DFT results

a-SiO2 (1.4 free OH nm⁻²), etch step (*O)2SiF2 + HF(g) + HF(g) → (*O)SiF3 + *OH + HF(g) (HF breaking the Si-O back bond, with a second HF as the proton's relay; once the site has reacted with 1 HF), central Si with r(Si–F) = 1.58, 1.58 Å and r(Si–O) = 1.59, 1.61 Å before reaction, scissile bond 1.59 Å, A_cell = 1.45 nm² by r²SCAN+rVV10 (remark: one patch of a glass that a learned potential made; one site of one small amorphous model; the surface is metastable, as it has a lower form) → computed gap between the highest occupied and lowest unoccupied levels of the thin slab before reaction, including surface states 6.00 eV